Relaxed structures from a DFT study of these cases:
- an O vacancy with added N near the interface of amorphous La2O3 on amorphous HfO2
- an O vacancy near the interface of amorphous La2O3 on amorphous HfO2

They can include metastable forms and reference structures, such as a clean host or a free molecule. Learned potentials proposed many of the starting structures, and made any amorphous part.

A periodic cell (Hf40La36NO133, charge -3), relaxed in r2SCAN:
210
Lattice="11 0 0 0 11 0 0 0 24.8596" pbc="T T T"
La 1.99 9.143 0.102
O 8.294 2.216 0.335
O 4.437 6.187 0.273
Hf 9.667 7.09 0.349
La 1.263 4.693 0.36
O 0.775 10.836 0.843
O 0.585 7.348 0.878
La 7.696 10.597 1.005
La 4.337 1.961 1.104
O 0.325 3.023 1.484
La 7.545 4.347 1.501
O 8.859 8.481 1.452
O 5.887 8.579 1.591
O 9.489 5.599 1.715
O 2.882 8.531 2.071
O 5.971 0.63 2.24
O 3.591 3.854 2.294
La 3.996 6.053 2.839
O 9.28 0.279 2.911
La 0.655 0.783 2.947
O 6.317 5.73 2.998
O 3.186 0.853 3.071
La 4.535 9.818 3.222
La 0.741 7.962 3.343
La 7.634 7.712 3.429
O 8.101 3.468 3.557
La 10.535 4.269 3.669
O 1.501 5.861 3.729
La 7.467 1.209 4.06
O 9.683 7.891 4.449
O 0.866 2.549 4.507
La 3.367 2.8 4.502
O 6.609 9.5 4.457
O 0.985 10.045 4.463
O 3.871 8.196 4.925
O 4.197 4.963 4.996
O 5.649 2.274 5.165
La 6.511 4.502 5.341
O 9.959 4.397 5.837
O 7.266 6.709 5.751
La 9.838 10.017 5.787
O 8.488 0.894 6.167
La 2.555 6.416 6.326
La 2.631 10.499 6.251
O 0.607 7.692 6.477
La 9.545 6.557 6.638
La 5.63 8.258 6.569
O 2.759 1.915 6.679
La 0.4 2.649 6.903
O 5.075 10.501 7.1
O 0.534 10.834 7.202
La 6.637 1.297 7.532
O 1.648 4.534 7.564
O 6.351 3.679 7.665
O 9.064 8.829 7.65
O 4.242 5.889 7.84
O 3.049 8.732 7.758
La 3.851 3.513 8.225
La 0.658 8.815 8.573
O 9.642 5.959 8.877
O 5.855 8.099 9.049
O 0.512 2.321 9.253
La 4.458 10.02 9.375
O 4.424 1.45 9.467
La 7.795 4.582 9.504
O 7.028 10.921 9.586
La 8.024 8.87 9.772
La 0.535 4.914 9.989
La 4.024 6.615 9.974
O 1.732 7.113 10.027
O 2.139 10.29 10.007
La 9.682 1.087 10.12
O 2.836 3.994 10.36
O 10.245 9.595 10.373
La 2.135 1.435 10.648
O 9.552 3.622 10.7
O 5.819 4.178 10.933
La 6.144 1.761 11.263
O 3.978 8.581 11.577
O 7.855 5.934 11.721
La 1.333 8.858 11.768
O 8.413 1.123 12.069
O 0.149 1.357 12.223
O 3.847 1.599 12.347
O 4.346 5.884 12.345
O 10.823 7.088 12.377
O 7.668 9.479 12.367
O 1.014 4.685 12.473
Hf 6.344 5.079 12.687
La 3.155 3.884 12.784
La 9.568 3.284 12.926
La 8.688 7.607 13.12
N 7.136 3.261 13.213
Hf 4.259 7.685 13.326
O 2.068 10.669 13.27
O 6.04 0.68 13.597
O 2.253 7.525 13.615
Hf 8.059 10.968 13.594
O 6.243 7.156 13.68
Hf 0.794 6.182 13.841
Hf 3.917 0.358 13.982
Hf 0.431 0.584 14.074
O 9.9 9.877 14.123
O 4.45 9.422 14.447
O 9.599 1.491 14.548
O 5.233 4.443 14.503
O 1.371 2.261 14.646
O 10.636 4.584 14.76
Hf 6.33 2.489 14.866
O 2.416 5.026 14.911
O 7.972 5.884 14.92
O 4.212 1.995 15.046
O 10.376 7.26 15.059
O 4.46 7.059 15.504
O 7.695 8.921 15.485
O 7.521 0.742 15.662
Hf 6.55 7.101 15.728
O 2.768 10.873 15.94
O 8.102 3.304 16.049
Hf 1.152 3.696 15.966
Hf 4.155 4.874 16.131
Hf 9.773 8.947 16.065
O 0.014 0.011 16.199
Hf 9.455 5.471 16.194
Hf 3.987 9.088 16.42
O 5.159 0.012 16.519
Hf 9.306 1.43 16.627
O 5.451 3.051 16.884
O 2.923 3.418 16.889
O 0.457 5.67 16.925
Hf 6.875 10.243 17.031
Hf 3.808 1.534 17.148
O 8.835 7.216 17.133
O 10.712 2.89 17.176
O 5.975 5.585 17.219
O 2.251 8.367 17.18
O 5.788 8.431 17.24
O 8.867 10.447 17.457
Hf 1.485 10.351 17.554
O 3.378 6.046 17.662
Hf 7.139 3.64 17.833
O 10.894 8.949 17.763
O 1.888 1.367 18.068
O 8.775 4.882 18.064
O 7.951 1.812 18.207
Hf 1.471 6.64 18.305
O 3.519 10.274 18.298
O 1.456 4.512 19.02
Hf 4.891 6.264 18.959
O 6.29 10.32 18.994
O 4.647 1.687 19.137
O 10.162 1.046 19.197
Hf 0.605 2.634 19.165
Hf 8.931 6.533 19.19
O 8.511 8.518 19.264
Hf 9.894 10.012 19.348
O 0.978 10.289 19.584
O 6.893 6.522 19.668
O 10.896 6.967 19.673
O 4.486 4.577 19.839
O 7.056 3.427 19.851
Hf 4.507 10.79 19.943
O 2.733 6.664 20.109
O 4.815 7.954 20.08
Hf 6.72 8.638 20.169
Hf 8.473 1.863 20.349
O 9.967 3.32 20.314
O 1.748 2.612 20.844
Hf 5.288 2.846 20.773
Hf 2.46 4.689 20.821
O 8.504 10.752 20.813
O 3.194 9.655 21.183
O 9.103 5.875 21.302
O 10.373 9.12 21.271
O 5.772 9.962 21.421
O 0.676 5.212 21.512
Hf 1.26 9.944 21.491
O 6.735 1.688 21.626
O 4.153 1.065 21.653
Hf 3.645 7.65 21.847
O 7.594 7.955 21.826
O 3.759 3.512 22.011
Hf 10.847 7.026 21.953
Hf 10.14 4.045 22.28
O 6.141 4.249 22.295
O 9.117 2.197 22.412
Hf 7.379 5.951 22.484
O 1.57 8.121 22.45
O 3.009 5.852 22.595
Hf 8.59 9.576 22.567
O 1.104 0.457 22.675
O 5.402 6.697 22.67
Hf 2.506 2.022 22.803
Hf 5.03 10.72 23.138
O 0.674 3.133 23.365
O 8.417 4.407 23.404
O 9.735 8.085 23.392
Hf 7.272 2.582 23.484
Hf 4.533 4.786 23.608
O 10.643 5.741 23.67
O 4.142 8.826 23.663
O 6.731 9.448 23.848
O 9.116 10.738 23.997
O 3.383 0.584 24.117
O 6.078 1.011 24.19
O 3.095 3.396 24.345
O 7.44 6.625 24.437
La 10.492 1.454 24.581
Hf 5.725 7.771 24.658
O 5.858 3.642 24.763

A periodic cell (Hf40La36NO133, charge -3), relaxed in r2SCAN:
210
Lattice="11 0 0 0 11 0 0 0 24.8596" pbc="T T T"
La 2.131 9.205 0.169
O 8.283 2.165 0.334
La 1.232 4.741 0.264
O 4.321 6.175 0.282
Hf 9.644 7.18 0.367
La 7.476 10.6 0.847
O 0.576 7.401 0.853
O 0.777 10.858 0.889
La 4.362 1.866 1.068
O 0.298 3.08 1.49
La 7.611 4.311 1.472
O 8.864 8.599 1.46
O 9.445 5.733 1.799
O 5.935 8.164 1.793
O 2.901 8.386 2.162
O 6.09 0.754 2.33
O 3.758 3.762 2.381
La 4.107 6.011 2.832
La 0.794 0.789 2.99
O 6.419 5.583 3.117
La 4.629 9.751 3.097
O 3.264 0.775 3.199
La 0.803 7.928 3.3
La 7.742 7.634 3.4
O 9.589 0.183 3.54
O 8.233 3.411 3.541
La 10.62 4.271 3.669
O 1.597 5.851 3.798
La 7.605 1.193 4.075
O 1.002 2.594 4.542
La 3.502 2.769 4.518
O 9.773 7.815 4.517
O 6.7 9.424 4.494
O 1.133 9.977 4.48
O 3.955 8.174 4.997
O 4.305 4.918 5.08
O 5.802 2.227 5.322
La 6.646 4.476 5.302
La 9.922 10.043 5.684
O 7.357 6.638 5.849
O 9.994 4.344 5.873
La 2.738 10.495 6.174
O 8.546 0.906 6.313
La 2.653 6.401 6.307
La 5.743 8.271 6.5
O 0.708 7.62 6.572
La 9.635 6.536 6.658
O 2.825 1.932 6.758
La 0.454 2.619 6.901
O 5.155 10.481 7.135
O 0.637 10.886 7.166
La 6.614 1.244 7.483
O 1.651 4.548 7.637
O 9.161 8.789 7.664
O 6.463 3.598 7.848
O 3.1 8.797 7.811
O 4.323 5.847 7.901
La 3.924 3.506 8.219
La 0.717 8.905 8.511
O 9.547 5.929 9.004
O 5.931 8.073 9.122
O 0.261 2.459 9.336
La 4.417 10.021 9.402
O 4.528 1.424 9.483
La 7.579 4.782 9.531
O 7.346 0.093 9.599
La 8.081 8.838 9.69
La 0.639 5.01 9.893
La 4.066 6.635 9.998
O 1.762 7.094 9.955
O 2.129 10.365 10.006
La 9.605 0.922 10.237
O 2.813 3.947 10.309
O 10.264 9.586 10.406
O 8.408 2.945 10.523
La 2.052 1.516 10.591
O 5.717 4.248 11.016
La 6.181 1.831 11.334
O 3.923 8.596 11.557
La 1.342 8.802 11.729
O 8.006 5.595 11.917
O 0 1.414 12.14
O 7.505 9.256 12.208
O 3.741 1.606 12.275
O 10.811 7.053 12.304
O 8.388 0.962 12.397
O 0.963 4.647 12.384
O 4.307 5.934 12.354
La 3.153 3.893 12.747
Hf 6.263 5.085 12.826
La 9.288 3.282 12.88
La 8.687 7.483 13.096
O 1.868 10.585 13.233
N 6.975 3.197 13.284
Hf 4.229 7.738 13.353
O 5.873 0.625 13.592
O 2.227 7.465 13.588
Hf 7.7 10.625 13.606
O 6.214 7.145 13.656
Hf 0.753 6.138 13.805
Hf 0.228 0.533 13.955
Hf 3.626 0.472 13.979
O 9.735 9.973 14.07
O 1.712 1.986 14.362
O 4.294 9.542 14.382
O 5.125 4.531 14.529
O 10.534 4.612 14.659
O 10.143 2.03 14.84
O 2.262 4.881 14.845
Hf 6.274 2.335 14.947
O 7.909 5.85 14.889
O 4.212 2.059 15.035
O 10.323 7.315 14.968
O 7.612 8.978 15.365
O 7.67 0.746 15.529
O 4.432 7.21 15.486
Hf 0.963 3.35 15.59
Hf 6.508 7.088 15.75
Hf 9.729 8.976 16.033
O 2.758 10.919 15.967
O 8.008 3.274 16.087
Hf 3.979 4.732 16.143
O 0.003 10.892 16.11
Hf 9.428 5.483 16.199
Hf 3.976 9.154 16.389
O 5.218 0.143 16.493
Hf 9.303 1.489 16.744
O 2.671 3.285 16.773
O 5.304 3.086 16.924
O 0.324 5.805 16.887
O 8.687 7.237 17.048
Hf 6.85 10.288 17.078
Hf 3.737 1.516 17.198
O 10.711 2.995 17.176
O 5.876 5.582 17.178
O 2.276 8.402 17.186
O 5.792 8.5 17.216
O 8.841 10.425 17.413
O 3.288 5.996 17.578
Hf 1.442 10.325 17.554
O 10.855 8.899 17.733
Hf 7.029 3.699 17.828
O 8.703 4.903 18.046
O 1.819 1.321 18.096
O 7.785 1.787 18.167
Hf 1.382 6.637 18.278
O 3.523 10.348 18.27
O 10.086 1.077 18.926
Hf 4.779 6.273 18.918
O 1.403 4.572 19.002
O 6.261 10.344 19.016
O 4.597 1.708 19.149
Hf 0.603 2.695 19.096
Hf 8.847 6.541 19.198
O 8.449 8.534 19.228
Hf 9.836 10.022 19.312
O 6.799 6.546 19.555
O 0.887 10.299 19.572
O 10.814 6.964 19.668
O 7.028 3.459 19.825
O 4.448 4.578 19.804
O 2.705 6.651 20.042
O 4.746 7.965 20.048
Hf 4.468 10.809 19.998
Hf 6.643 8.621 20.148
Hf 8.424 1.888 20.303
O 9.963 3.272 20.285
O 1.741 2.656 20.794
Hf 5.253 2.858 20.777
Hf 2.417 4.704 20.813
O 8.533 10.819 20.77
O 3.116 9.662 21.124
O 10.308 9.111 21.244
O 9.027 5.832 21.29
O 0.625 5.226 21.501
Hf 1.195 9.944 21.486
O 5.735 9.947 21.453
O 4.128 1.086 21.65
O 6.728 1.712 21.576
Hf 3.592 7.632 21.819
O 7.571 7.921 21.756
Hf 10.785 7.04 21.936
O 3.745 3.539 22.01
Hf 10.089 4.058 22.266
O 6.15 4.24 22.313
O 9.072 2.227 22.384
O 1.504 8.111 22.409
Hf 8.527 9.58 22.527
O 1.027 0.496 22.618
O 2.968 5.844 22.572
Hf 7.351 5.985 22.585
O 5.374 6.668 22.7
Hf 2.475 2.043 22.771
O 0.625 3.153 23.348
Hf 4.954 10.644 23.255
O 9.641 8.081 23.366
Hf 7.257 2.593 23.453
O 8.41 4.41 23.48
O 4.02 8.727 23.518
Hf 4.515 4.782 23.62
O 10.599 5.768 23.668
O 6.742 9.372 23.794
O 3.27 0.624 24.038
O 9.065 10.748 23.952
O 6.066 1.033 24.135
O 3.067 3.403 24.352
O 7.392 6.661 24.503
La 10.49 1.427 24.563
Hf 5.588 7.825 24.723
O 5.851 3.648 24.777

A periodic cell (Hf40La36NO133, charge -2, net moment 1 μB), relaxed in r2SCAN:
210
Lattice="11 0 0 0 11 0 0 0 24.8596" pbc="T T T"
La 2.091 9.171 0.16
O 8.288 2.161 0.341
La 1.224 4.714 0.29
O 4.408 6.158 0.294
Hf 9.667 7.144 0.357
O 0.592 7.365 0.855
La 7.547 10.568 0.891
O 0.768 10.832 0.886
La 4.345 1.875 1.077
O 0.302 3.041 1.492
La 7.581 4.325 1.474
O 8.898 8.562 1.463
O 5.982 8.423 1.654
O 9.462 5.679 1.763
O 2.912 8.374 2.138
O 6.054 0.688 2.297
O 3.716 3.759 2.371
La 4.042 5.995 2.842
La 0.756 0.785 2.987
O 6.379 5.664 3.069
La 4.58 9.763 3.149
O 3.24 0.781 3.226
La 0.776 7.929 3.312
La 7.712 7.67 3.405
O 9.519 0.168 3.47
O 8.169 3.438 3.545
La 10.589 4.265 3.677
O 1.565 5.842 3.778
La 7.556 1.205 4.064
O 0.959 2.579 4.547
La 3.455 2.773 4.534
O 9.74 7.814 4.5
O 6.654 9.429 4.49
O 1.095 9.979 4.471
O 3.917 8.191 4.993
O 4.274 4.933 5.058
O 5.758 2.24 5.303
La 6.603 4.493 5.305
La 9.882 10.053 5.681
O 7.326 6.654 5.83
O 9.976 4.352 5.872
La 2.697 10.505 6.186
O 8.499 0.902 6.271
La 2.622 6.411 6.327
La 5.701 8.265 6.521
O 0.676 7.629 6.553
La 9.604 6.542 6.657
O 2.797 1.939 6.766
La 0.434 2.632 6.917
O 5.122 10.486 7.125
O 0.593 10.893 7.161
La 6.582 1.248 7.479
O 1.642 4.558 7.639
O 9.136 8.798 7.651
O 6.454 3.61 7.821
O 3.071 8.797 7.802
O 4.317 5.863 7.887
La 3.908 3.514 8.23
La 0.686 8.904 8.511
O 9.538 5.935 8.998
O 5.903 8.091 9.112
O 0.254 2.467 9.345
La 4.389 10.031 9.402
O 4.527 1.432 9.472
La 7.579 4.773 9.529
O 7.338 0.104 9.588
La 8.057 8.851 9.689
La 0.627 5.022 9.911
O 1.753 7.1 9.948
La 4.057 6.638 9.997
O 2.104 10.375 9.998
La 9.602 0.922 10.239
O 2.808 3.957 10.311
O 10.246 9.577 10.401
O 8.407 2.944 10.521
La 2.039 1.524 10.608
O 5.717 4.247 11.011
La 6.18 1.828 11.336
O 3.914 8.598 11.554
La 1.335 8.806 11.728
O 8.007 5.592 11.915
O 0.001 1.409 12.144
O 7.508 9.255 12.205
O 3.75 1.603 12.274
O 4.308 5.934 12.35
O 10.814 7.044 12.298
O 8.389 0.962 12.395
O 0.968 4.641 12.391
La 3.16 3.893 12.752
Hf 6.264 5.084 12.821
La 9.287 3.28 12.885
La 8.691 7.481 13.091
O 1.877 10.587 13.232
N 6.973 3.197 13.283
Hf 4.228 7.736 13.348
O 5.879 0.619 13.595
O 2.228 7.47 13.585
Hf 7.708 10.623 13.603
O 6.215 7.144 13.653
Hf 0.758 6.138 13.803
Hf 0.238 0.533 13.958
Hf 3.639 0.466 13.976
O 9.743 9.972 14.072
O 1.72 1.988 14.362
O 4.304 9.534 14.387
O 5.131 4.537 14.535
O 10.545 4.613 14.669
O 10.149 2.03 14.84
Hf 6.28 2.334 14.95
O 2.267 4.89 14.851
O 7.915 5.85 14.892
O 4.219 2.053 15.036
O 10.328 7.311 14.97
O 7.62 8.973 15.366
O 7.678 0.739 15.53
O 4.428 7.189 15.486
Hf 0.973 3.35 15.59
Hf 6.509 7.082 15.744
Hf 9.736 8.973 16.033
O 2.767 10.917 15.969
O 8.014 3.266 16.086
Hf 3.986 4.754 16.146
O 0.006 10.899 16.116
Hf 9.435 5.487 16.196
Hf 3.98 9.142 16.388
O 5.224 0.143 16.502
Hf 9.316 1.483 16.742
O 2.683 3.296 16.773
O 5.314 3.091 16.924
O 0.321 5.819 16.914
O 8.701 7.242 17.057
Hf 6.86 10.279 17.061
Hf 3.747 1.526 17.184
O 10.726 2.988 17.18
O 5.893 5.589 17.195
O 2.272 8.397 17.175
O 5.796 8.491 17.211
O 8.847 10.421 17.422
Hf 1.452 10.326 17.549
O 3.307 6.008 17.604
O 10.863 8.905 17.737
Hf 7.043 3.691 17.828
O 8.711 4.901 18.042
O 1.838 1.319 18.101
O 7.811 1.788 18.176
Hf 1.401 6.642 18.284
O 3.529 10.321 18.274
O 10.109 1.07 18.944
Hf 4.808 6.275 18.932
O 1.425 4.575 19.013
O 6.277 10.33 19.007
O 4.61 1.699 19.145
Hf 0.619 2.695 19.095
Hf 8.878 6.542 19.184
O 8.475 8.528 19.249
Hf 9.86 10.019 19.314
O 6.832 6.539 19.602
O 0.918 10.284 19.576
O 10.839 6.974 19.685
O 7.04 3.45 19.833
O 4.464 4.579 19.814
Hf 4.488 10.802 19.966
O 2.727 6.664 20.079
O 4.77 7.971 20.062
Hf 6.671 8.622 20.157
Hf 8.44 1.88 20.306
O 9.973 3.273 20.286
O 1.749 2.653 20.802
Hf 5.267 2.853 20.774
Hf 2.434 4.709 20.819
O 8.543 10.809 20.776
O 3.16 9.675 21.179
O 9.05 5.841 21.283
O 10.329 9.121 21.262
O 5.766 9.963 21.44
O 0.644 5.223 21.511
Hf 1.22 9.947 21.49
O 4.151 1.082 21.646
O 6.739 1.703 21.589
Hf 3.61 7.64 21.837
O 7.571 7.939 21.798
Hf 10.808 7.036 21.941
O 3.751 3.531 22.009
Hf 10.106 4.046 22.262
O 6.145 4.231 22.307
O 9.093 2.209 22.393
O 1.529 8.118 22.431
Hf 7.363 5.95 22.526
Hf 8.561 9.579 22.524
O 1.034 0.494 22.621
O 2.984 5.85 22.598
O 5.388 6.666 22.682
Hf 2.475 2.045 22.769
Hf 4.958 10.682 23.178
O 0.638 3.145 23.353
O 8.408 4.397 23.446
O 9.672 8.083 23.375
Hf 7.267 2.57 23.464
Hf 4.522 4.765 23.616
O 4.087 8.753 23.594
O 10.603 5.754 23.668
O 6.703 9.409 23.842
O 3.286 0.616 24.031
O 9.069 10.737 23.967
O 6.057 1.007 24.153
O 3.072 3.399 24.353
O 7.413 6.63 24.468
La 10.497 1.424 24.558
Hf 5.673 7.756 24.674
O 5.854 3.622 24.77

A periodic cell (Hf40La36NO133, charge -1), relaxed in r2SCAN:
210
Lattice="11 0 0 0 11 0 0 0 24.8596" pbc="T T T"
La 1.964 9.167 0.086
La 1.224 4.711 0.298
O 4.434 6.155 0.299
Hf 9.664 7.114 0.346
O 8.28 2.165 0.356
O 0.585 7.355 0.869
La 7.61 10.549 0.909
O 0.703 10.828 0.875
La 4.366 1.943 1.098
O 0.322 3.032 1.495
La 7.573 4.344 1.474
O 8.864 8.52 1.451
O 5.902 8.557 1.59
O 9.49 5.629 1.727
O 2.886 8.566 2.054
O 6.003 0.59 2.251
O 3.755 3.795 2.376
La 4.051 6.015 2.863
La 0.752 0.783 2.977
O 3.241 0.835 3.133
O 6.384 5.712 3.051
La 4.557 9.782 3.229
La 0.8 7.954 3.336
O 9.49 0.138 3.423
La 7.699 7.702 3.427
O 8.149 3.439 3.538
La 10.589 4.266 3.671
O 1.575 5.851 3.742
La 7.544 1.196 4.031
O 0.952 2.576 4.544
La 3.443 2.783 4.536
O 9.742 7.829 4.473
O 6.624 9.434 4.504
O 1.118 10.013 4.492
O 3.919 8.127 4.938
O 4.279 4.929 5.053
O 5.741 2.221 5.256
La 6.606 4.482 5.311
La 9.881 10.067 5.697
O 7.324 6.657 5.824
O 9.981 4.364 5.863
O 8.479 0.902 6.218
La 2.67 10.531 6.246
La 2.619 6.408 6.337
O 0.679 7.649 6.52
La 9.608 6.555 6.647
La 5.674 8.229 6.55
O 2.799 1.945 6.767
La 0.439 2.659 6.927
O 5.103 10.469 7.11
O 0.572 10.901 7.197
La 6.569 1.23 7.455
O 1.659 4.567 7.634
O 9.139 8.802 7.646
O 6.452 3.601 7.774
O 3.079 8.771 7.792
O 4.333 5.875 7.881
La 3.92 3.519 8.245
La 0.684 8.87 8.53
O 9.578 5.945 8.977
O 5.907 8.089 9.108
O 0.292 2.482 9.347
La 4.399 10.015 9.408
O 7.349 0.093 9.54
O 4.534 1.419 9.457
La 7.605 4.777 9.492
La 8.064 8.857 9.697
La 0.641 5.025 9.928
La 4.059 6.617 10.01
O 1.763 7.108 9.962
O 2.117 10.364 9.992
La 9.638 0.924 10.202
O 2.826 3.956 10.324
O 10.256 9.572 10.393
O 8.431 2.949 10.455
La 2.069 1.518 10.618
O 5.741 4.262 10.957
La 6.211 1.829 11.299
O 3.936 8.585 11.566
La 1.34 8.853 11.76
O 8.004 5.634 11.867
O 0.043 1.403 12.149
O 7.531 9.277 12.239
O 8.387 0.953 12.272
O 3.773 1.597 12.294
O 10.829 7.078 12.311
O 0.986 4.671 12.393
O 4.303 5.893 12.366
La 3.141 3.86 12.801
Hf 6.287 5.067 12.773
La 9.351 3.257 12.859
La 8.698 7.49 13.089
N 7.017 3.195 13.232
O 1.945 10.657 13.242
Hf 4.234 7.695 13.343
O 5.916 0.615 13.563
O 2.227 7.511 13.597
Hf 7.799 10.68 13.584
O 6.228 7.12 13.65
Hf 0.772 6.157 13.8
Hf 3.769 0.384 13.961
Hf 0.293 0.606 14.021
O 9.782 9.952 14.086
O 4.381 9.46 14.42
O 1.531 2.179 14.5
O 5.186 4.459 14.519
O 9.815 1.835 14.691
O 10.574 4.579 14.672
Hf 6.283 2.386 14.913
O 2.352 4.995 14.87
O 7.937 5.846 14.894
O 4.198 2.003 15.026
O 10.344 7.278 14.995
O 7.644 8.942 15.386
O 4.446 7.09 15.488
O 7.577 0.716 15.566
Hf 6.536 7.084 15.73
Hf 1.082 3.577 15.795
O 2.767 10.884 15.941
Hf 9.744 8.965 16.028
O 8.014 3.28 16.065
Hf 4.087 4.844 16.139
O 0.001 10.956 16.134
Hf 9.442 5.463 16.177
Hf 3.972 9.104 16.407
O 5.178 0.078 16.518
Hf 9.292 1.461 16.662
O 2.815 3.392 16.835
O 5.369 3.064 16.892
O 0.413 5.682 16.877
Hf 6.854 10.257 17.036
O 8.758 7.218 17.072
Hf 3.764 1.534 17.152
O 10.708 2.932 17.163
O 5.928 5.583 17.21
O 2.245 8.37 17.159
O 5.791 8.456 17.207
O 8.845 10.426 17.418
Hf 1.457 10.331 17.53
O 3.344 6.036 17.644
O 10.864 8.928 17.729
Hf 7.072 3.661 17.83
O 8.737 4.882 18.037
O 1.854 1.345 18.056
O 7.854 1.791 18.181
Hf 1.428 6.601 18.28
O 3.507 10.277 18.279
O 1.434 4.531 19.021
Hf 4.843 6.258 18.963
O 6.272 10.312 18.992
O 10.117 1.056 19.053
O 4.612 1.683 19.141
Hf 0.601 2.648 19.127
Hf 8.894 6.527 19.172
O 8.485 8.512 19.242
Hf 9.867 10.013 19.307
O 6.857 6.517 19.642
O 0.939 10.294 19.563
O 10.859 6.95 19.654
O 7.038 3.425 19.848
O 4.464 4.562 19.834
Hf 4.487 10.784 19.935
O 2.728 6.648 20.105
O 4.788 7.953 20.078
Hf 6.694 8.622 20.158
Hf 8.446 1.861 20.313
O 9.958 3.288 20.294
O 1.735 2.611 20.827
Hf 5.268 2.838 20.774
Hf 2.438 4.682 20.826
O 8.516 10.771 20.781
O 10.348 9.108 21.245
O 3.175 9.653 21.182
O 9.07 5.851 21.288
O 5.765 9.958 21.415
O 0.651 5.21 21.511
Hf 1.236 9.938 21.469
O 6.723 1.68 21.618
O 4.134 1.056 21.657
Hf 3.615 7.636 21.843
O 7.579 7.945 21.816
Hf 10.818 7.022 21.932
O 3.743 3.504 22.02
Hf 10.111 4.034 22.258
O 6.131 4.233 22.301
O 9.098 2.192 22.401
O 1.543 8.113 22.428
Hf 7.364 5.938 22.496
Hf 8.588 9.571 22.525
O 2.987 5.84 22.612
O 1.086 0.441 22.672
O 5.385 6.678 22.681
Hf 2.49 2.011 22.798
Hf 4.994 10.699 23.124
O 0.656 3.131 23.349
O 8.402 4.386 23.422
O 9.724 8.094 23.383
Hf 7.265 2.559 23.474
Hf 4.52 4.765 23.612
O 10.607 5.743 23.664
O 4.116 8.808 23.661
O 6.701 9.43 23.846
O 9.081 10.742 23.963
O 3.356 0.568 24.122
O 6.058 0.983 24.185
O 3.081 3.383 24.366
O 7.431 6.621 24.447
La 10.485 1.445 24.563
Hf 5.694 7.741 24.656
O 5.859 3.62 24.764
